Simulation summary

formula & symmetry & theory & remark & highest optical phonon frequency at Γ [1/cm] \\
\hline
BaPdSn3 & I4mm & DFT (r2SCAN) & without LO-TO splitting & 165 \\
orthorhombic ZrSnSe₄ & Imm2, no. 44 & r²SCAN+rVV10 & without LO-TO splitting & 292 \\
cubic TlUS₃ & Pm3̄m, no. 221 & r²SCAN+rVV10 & has imaginary modes; without LO-TO splitting & 301 \\
monoclinic SrNpN₃ & C2/m, no. 12 & DFT (r2SCAN) & has imaginary modes; without LO-TO splitting & 834 \\
triclinic Rb₂MoAs₂O₉ & P1̄, no. 2 & DFT (r2SCAN) & without LO-TO splitting & 969 \\
MnInGaF6 & P312 & r²SCAN+U & without LO-TO splitting & 508 \\
rhombohedral manganese(II) carbodiimide (MnCN₂) & R3̄m, no. 166 & DFT (r2SCAN) & without LO-TO splitting & 2057 \\
rhombohedral KSmS₂ & R3̄m, no. 166 & r²SCAN+rVV10 & without LO-TO splitting & 270 \\
triclinic BaSbF₇ & P1̄, no. 2 & DFT (r2SCAN) & without LO-TO splitting & 656 \\
orthorhombic Ba₃P₄ & Fdd2, no. 43 & r²SCAN+rVV10 & without LO-TO splitting & 399 \\
NdAl3Br12 & P3121 & r²SCAN+rVV10 & has imaginary modes; without LO-TO splitting & 473 \\
tetragonal Si₅H₈Cl₄ & I4̄, no. 82 & r²SCAN+rVV10 & without LO-TO splitting & 2257 \\
orthorhombic Sc₄S₃ & Cmmm, no. 65 & DFT (r2SCAN) & without LO-TO splitting & 379 \\
monoclinic BaIn₂O₄ & P2₁/m, no. 11 & DFT (r2SCAN) & without LO-TO splitting & 549 \\
monoclinic Sr₂Ag(PO₄)₂ & C2/m, no. 12 & DFT (r2SCAN) & without LO-TO splitting & 1113 \\
La2MoTe3O12 & Pnma & DFT (r2SCAN) & without LO-TO splitting & 919 \\
tetragonal HfVSi & P4/nmm, no. 129 & DFT (r2SCAN) & without LO-TO splitting & 395 \\
orthorhombic SrAlON & Pca2₁, no. 29 & DFT (r2SCAN) & without LO-TO splitting & 813 \\
InWO4 & Cmmm & r²SCAN+U & without LO-TO splitting & 824 \\
NaFeO2 & Pna21 & r²SCAN+U & without LO-TO splitting & 725 \\
Al3O3(PO4) & R3m & DFT (r2SCAN) & without LO-TO splitting & 1193 \\
orthorhombic YCoB₂ & Pnma, no. 62 & DFT (r2SCAN) & without LO-TO splitting & 925 \\
BaGa2O4 & Cc & DFT (r2SCAN) & without LO-TO splitting & 742 \\
TaZn2 & P63/mmc & DFT (r2SCAN) & without LO-TO splitting & 323 \\
orthorhombic MoCr₂Si₆ & C222, no. 21 & DFT (r2SCAN) & without LO-TO splitting & 481 \\
MgInAlS4 & I-4 & DFT (r2SCAN) & without LO-TO splitting & 450 \\
hexagonal CaCuAs & P6₃/mmc, no. 194 & DFT (r2SCAN) & without LO-TO splitting & 250 \\
tetragonal NiInTeO₆ & P4₂nm, no. 102 & r²SCAN+U & without LO-TO splitting & 747 \\
double perovskite Sr₂LuBiO₆ & - & DFT (r2SCAN) & without LO-TO splitting & 668 \\
triclinic Hf₃TiO₈ & P1̄, no. 2 & DFT (r2SCAN) & without LO-TO splitting & 784 \\
orthorhombic GdScS₃ & Pnma, no. 62 & DFT (r2SCAN) & without LO-TO splitting & 358 \\
cryolite-type trisodium hexafluorochromate & - & r²SCAN+U & without LO-TO splitting & 560 \\